- alpha-quartz SiO2, C-N pair (C_{O}–N_{O}), charge 0, spin 1/2, about C1 symmetry, nucleus: Si with 4 O at 1.61 Å, 4.4 Å from the atom with the most spin: PBEsol on HSE06 geometries net spin on the atom (in its Voronoi cell) 0.003 electrons
- HfO2 [Pca21], vacancy-vacancy pair (V_{O}–V_{O}), charge +1, spin 1/2, on the O site with 3 Hf at a mean 2.10 Å and the O site with 4 Hf at a mean 2.18 Å, about C1 symmetry, nucleus: Hf with 5 O at 2.03 to 2.22 Å, 3.85 Å from the atom with the most spin: DD-PBE0 on HSE06 geometries (remark: the electron may be partly the host's own) net spin on the atom (in its Voronoi cell) 0.152 electrons